Within vdW-DF-cx, Zr2Pt2TeS2Se5 (Pm) (remark: doubtful: it includes the strain energy of another functional's geometry) is found to have a mixing enthalpy with respect to Pm Zr₂Pt₂S₃Se₅ and Pm Zr₂Pt₂Te₃Se₅ of 50.91 meV atom⁻¹.